First-principles data

Compound; Symmetry; Method; Heat of formation [eV per atom]
TiNiSi4; R-3m; PBEsol; -0.43
B2NP; I-42d; PET-MAD-S 1.6 (machine-learned potential); -0.48